Calculated properties

The reaction Si(nBu)(OH)3 → C4H11O3Si* + H* (by C-H scission; Si(nBu)(OH)3 = butyltrihydroxysilane) on bare Ru(0001) (1.01 nm² cell) was studied in r2SCAN+rVV10 (remark: this method missed its lab check on barriers; crowded by its periodic images), where its activation barrier (from the adsorbed state) equals 0.46 eV and its transition-state energy (relative to the separated reactants) equals -1.24 eV.